Simulation summary

ScW4C5 (space group P63/mmc) was studied in r²SCAN, where its theoretical density equals 13.12 g/cm3, its decomposition energy (negative if stable) equals 24 meV per atom, its E_coh equals 7.67 eV/atom and its N(E_F) equals 0.31 per eV per atom.